{"formula": "Al(iPr-amd)(C2H5)2 adsorbed at the Al-terminated NiAl(100) surface", "case": "iPr-amd: N,N'-diisopropylacetamidinate", "xc": "rev-vdW-DF2", "remark": "a bond is so stretched that an adsorbate may be little more than its pieces", "length of the Al–N bond in the adsorbed state [Å]": 2.03}